Ba₂GeTe₃ [#164] / DFT (PBEsol) / bulk modulus B 38 GPa
Hf₃NbC₂N₂ [#160] / PET-OMat-S (machine-learned potential) / bulk modulus B 247 GPa
HfZn3Ga3 [R-3m] / PET-MAD-S 1.6 (machine-learned potential) / bulk modulus B 84 GPa
AgCdInSe₃ [#9] / SevenNet-l3i5+D3(BJ) (machine-learned potential) / bulk modulus B 49 GPa
Pd₃Si₄ [#166] / MACE-MPA-0 (machine-learned potential) / bulk modulus B 138 GPa
Mg₂HgSSe₂ [#36] / r2SCAN meta-GGA / bulk modulus B 53 GPa
Cd5Ir6Al [Immm] / r2SCAN meta-GGA / bulk modulus B 180 GPa
Au₈Mg₃ [#12] / PET-OMat-S (machine-learned potential) / bulk modulus B 107 GPa